Calculated properties

DFT-r2SCAN predicts that WUN4 [No. 123] (+1% (001) biaxial strain) has a DOS near EF (about ±0.2 eV) of 0.316 states/eV per atom, an elastic strain energy of 4.709 meV per atom and an avg. in-plane stress (+ = tension) of 6.711 GPa.
DFT-r2SCAN gives A15 SnTa3 (at 2 gigapascals) a DOS near EF (about ±0.2 eV) of 1.057 states/eV per atom.
DFT-HSE06 predicts that Cr7Ge [Pm-3] has a DOS near EF (about ±0.2 eV) of 0.436 states/eV per atom.
SCAN gives Ba2P2O5 [No. 123] (same cell size and shape as Ba2V2O5) a DOS near EF (about ±0.2 eV) of 0.094 states/eV per atom.